At the r2SCAN+rVV10 level, one He atom in sp²-bonded amorphous BN (at one cell's lowest site, centred 3.08 Å from the nearest atom of the undisturbed glass, closest contact He to B 3.08 Å, at rest) (remark: the glass is a bond-switching model) shows an ω_harm of the guest (highest mode, fixed host) of 80 cm-1.

At the r2SCAN+rVV10 level, one triplet O2 molecule in hydrogenated a-C containing 36 atom % H (C96H54 supercell) (at one cell's lowest site, centred 2.88 Å from the nearest atom of the undisturbed glass, closest contact O to H 2.67 Å, at rest) (remark: the glass is a bond-switching model; the search can miss sites where the gas takes an electron or reacts; another electronic state may be lower) shows an ω_harm of the guest (highest mode, fixed host) of 1490 cm-1, a 2nd highest harmonic frequency of the guest (host atoms fixed) of 70 cm-1, a 3rd highest harmonic normal-mode frequency of the gas species with the glass network fixed of 60 cm-1, a 4th highest harmonic frequency of the guest (host atoms fixed) of 40 cm-1 and a 5th highest harmonic frequency of the guest (host atoms fixed) of 30 cm-1.

According to r2SCAN+rVV10, one triplet O2 molecule in densified non-crystalline SiO2 (at one cell's bottleneck, in a ring of 8 Si and 8 O atoms, centred 1.65 Å from the nearest atom of the undisturbed glass, closest contact O to O 2.43 Å, at the transition state) (remark: the glass is a bond-switching model; the search can miss sites where the gas takes an electron or reacts) has an ω_harm of the guest (highest mode, fixed host) of 1610 cm-1, a 2nd highest harmonic frequency of the guest (host atoms fixed) of 310 cm-1, a 3rd highest harmonic normal-mode frequency of the gas species with the glass network fixed of 300 cm-1, a 4th highest harmonic frequency of the guest (host atoms fixed) of 210 cm-1 and a 5th highest harmonic frequency of the guest (host atoms fixed) of 140 cm-1.

According to r2SCAN+rVV10, one CO2 molecule in phosphosilicate glass (PSG) with P:Si = 1:8 (Si32P4O74 model) (at one cell's bottleneck, in a ring of 7 Si, 1 P and 8 O atoms, centred 2.04 Å from the nearest atom of the undisturbed glass, closest contact C to O 2.48 Å, at the transition state) (remark: the glass is a bond-switching model) has a 7th highest harmonic frequency of the guest (host atoms fixed) of 150 cm-1 and a 8th highest harmonic frequency of the guest (host atoms fixed) of 120 cm-1.

At the r2SCAN+rVV10 level, one triplet O2 molecule in hydrogenated amorphous silicon carbonitride (SiCN:H) with 21% H (modelled as Si46N32C26H28) (at one cell's lowest site, centred 2.13 Å from the nearest atom of the undisturbed glass, closest contact O to H 2.39 Å, at rest) (remark: the glass is a bond-switching model; bonds of the glass change; the search can miss sites where the gas takes an electron or reacts; for the intact gas, which may also react with the glass) shows an ω_harm of the guest (highest mode, fixed host) of 1560 cm-1, a 2nd highest harmonic frequency of the guest (host atoms fixed) of 130 cm-1, a 3rd highest harmonic normal-mode frequency of the gas species with the glass network fixed of 110 cm-1, a 4th highest harmonic frequency of the guest (host atoms fixed) of 80 cm-1, a 5th highest harmonic frequency of the guest (host atoms fixed) of 60 cm-1 and a 6th highest harmonic frequency of the guest (host atoms fixed) of 30 cm-1.

According to r2SCAN+rVV10, one Kr atom in amorphous SiOCN with 11% H (modelled as Si40O40N18C10H14) (at one cell's bottleneck, in a ring of 11 Si, 2 C, 2 N and 7 O atoms, centred 2.29 Å from the nearest atom of the undisturbed glass, closest contact Kr to H 2.47 Å, at the transition state) (remark: the glass is a bond-switching model) has an ω_harm of the guest (highest mode, fixed host) of 140 cm-1 and a 2nd highest harmonic frequency of the guest (host atoms fixed) of 110 cm-1.

At the r2SCAN+rVV10 level, one NH3 molecule in organosilica glass (SiCOH) with Si:CH3 = 3:2 (model composition Si27C18O45H54) (at one cell's lowest site, centred 2.44 Å from the nearest atom of the undisturbed glass, closest contact H to H 2.39 Å, at rest) (remark: the glass is a bond-switching model) shows an ω_harm of the guest (highest mode, fixed host) of 3560 cm-1, a 2nd highest harmonic frequency of the guest (host atoms fixed) of 3550 cm-1, a 3rd highest harmonic normal-mode frequency of the gas species with the glass network fixed of 3440 cm-1, a 4th highest harmonic frequency of the guest (host atoms fixed) of 1650 cm-1, a 5th highest harmonic frequency of the guest (host atoms fixed) of 1640 cm-1 and a 6th highest harmonic frequency of the guest (host atoms fixed) of 1050 cm-1.

According to r2SCAN+rVV10, one N2 molecule in amorphous SiBCN (hydrogen content 8 at.%, cell composition Si28B24N54C8H10) (at one cell's bottleneck, centred 1.69 Å from the nearest atom of the undisturbed glass, closest contact N to H 1.77 Å, at the transition state) (remark: the glass is a bond-switching model; for the intact gas, which may also react with the glass; what the saddle joins is unconfirmed; the top is approximate, as no saddle converged) has an ω_harm of the guest (highest mode, fixed host) of 2420 cm-1, a 2nd highest harmonic frequency of the guest (host atoms fixed) of 310 cm-1, a 3rd highest harmonic normal-mode frequency of the gas species with the glass network fixed of 240 cm-1, a 4th highest harmonic frequency of the guest (host atoms fixed) of 190 cm-1 and a 5th highest harmonic frequency of the guest (host atoms fixed) of 140 cm-1.

At the r2SCAN+rVV10 level, one CH4 molecule in BPSG with an atomic ratio B:P:Si = 3:2:14 (modeled as Si28B6P4O75) (at one cell's bottleneck, in a ring of 4 Si, 1 B, 2 P and 7 O atoms, centred 1.94 Å from the nearest atom of the undisturbed glass, closest contact H to O 2.14 Å, at the transition state) (remark: the glass is a bond-switching model) shows a 7th highest harmonic frequency of the guest (host atoms fixed) of 1390 cm-1, a 8th highest harmonic frequency of the guest (host atoms fixed) of 1350 cm-1, a 9th highest harmonic frequency of the guest (host atoms fixed) of 1330 cm-1, a 10th highest harmonic frequency of the guest (host atoms fixed) of 640 cm-1, a 11th highest harmonic frequency of the guest (host atoms fixed) of 490 cm-1 and a 12th highest harmonic frequency of the guest (host atoms fixed) of 410 cm-1.

According to r2SCAN+rVV10, one CH4 molecule in amorphous SiO2 with one OH group to six Si (modelled as Si36O75H6) (at one cell's lowest site, centred 3.3 Å from the nearest atom of the undisturbed glass, closest contact H to O 2.73 Å, at rest) (remark: the glass is a bond-switching model) has a 13th highest harmonic frequency of the guest (host atoms fixed) of 110 cm-1.

At the r2SCAN+rVV10 level, one N2 molecule in non-crystalline silicon oxycarbide containing 9 atom % C but no H (simulation cell Si42C10O64) (at one cell's lowest site, centred 3.26 Å from the nearest atom of the undisturbed glass, closest contact N to O 3.16 Å, at rest) (remark: the glass is a bond-switching model; for the intact gas, which may also react with the glass) shows an ω_harm of the guest (highest mode, fixed host) of 2490 cm-1, a 2nd highest harmonic frequency of the guest (host atoms fixed) of 80 cm-1, a 3rd highest harmonic normal-mode frequency of the gas species with the glass network fixed of 70 cm-1, a 4th highest harmonic frequency of the guest (host atoms fixed) of 60 cm-1 and a 5th highest harmonic frequency of the guest (host atoms fixed) of 50 cm-1.

At the r2SCAN+rVV10 level, one CH4 molecule in hydrogenated amorphous silicon carbide (a-SiC:H, 42 at.% H, Si40C44H60 cell) (at one cell's bottleneck, centred 1.55 Å from the nearest atom of the undisturbed glass, closest contact H to H 1.59 Å, at the transition state) (remark: the glass is a bond-switching model) shows an ω_harm of the guest (highest mode, fixed host) of 3360 cm-1, a 2nd highest harmonic frequency of the guest (host atoms fixed) of 3170 cm-1, a 3rd highest harmonic normal-mode frequency of the gas species with the glass network fixed of 3150 cm-1, a 4th highest harmonic frequency of the guest (host atoms fixed) of 3030 cm-1, a 5th highest harmonic frequency of the guest (host atoms fixed) of 1550 cm-1 and a 6th highest harmonic frequency of the guest (host atoms fixed) of 1530 cm-1.